Simulation summary

GGA-PBEsol predicts that a substitutional W dopant in diamond (carbon) (relaxed off-site W configuration, +2 charge state) (remark: from a small supercell, whose images affect the defect strongly) has a W–C distance for the 3 nearest C atoms among the neighbors of W and of its initial site of 1.83 angstrom, a W–C stretching force constant for the 3 nearest C atoms among the neighbors of W and of its initial site of 40.3 eV/Å², a 4th shortest W···C contact distance among C atoms adjacent to W or to its initial position of 2.09 angstrom and a W–C stretching force constant for the 4th nearest C among the neighbors of W and of its initial site of 11.8 eV/Å².
r2SCAN on HSE06 geometries predicts that a pair made of a H interstitial and a lattice vacancy in Ge (germanium) (S = 1/2 center of roughly Cs symmetry in charge state -2, lattice constants from experiment) (remark: probably depends on the cell's size; sensitive to the k-mesh) has an integrated spin density summed over all Ge sites of 0.98 electrons and an integrated spin density summed over all H sites of 0.02 electrons.
RPBE at r2SCAN's lattice predicts that C on O's site next to Ca on Zr's site in monoclinic ZrO2 (P21/c) (charge +4, at a 3-fold site of O, C1 symmetry) has a mean separation of the defect's carbon atom from 3 neighbouring oxygen atoms of 1.290 angstrom.
r²SCAN gives the 12 O atoms (those within 4 Å of the defect) at an O vacancy (charge 0; the missing O was bonded to 1 In and 2 Ga; nearest metals Ga at 1.2 Å, In at 2.2 Å, Ga at 2.6 Å, Ga at 2.8 Å and Ga at 3.5 Å) in indium gallium oxide (amorphous, 1 In per 2 Ga) (remark: not checked against measurements; a learned potential made the glass) a site-averaged initial-state O 1s CLBE shift relative to the same sites without the defect of 0.05 eV.